r2SCAN+rVV10 run on YSb4Te7 (P-3m1, no. 164) finished: volume = 33 Å³ per atom
r2SCAN run on Ir4InSn6 (I-42m, no. 121) finished: mean Bader basin volume (Ir) = 22.8 Å³, mean Bader basin volume (In) = 21.5 Å³, mean Bader basin volume (Sn) = 20.4 Å³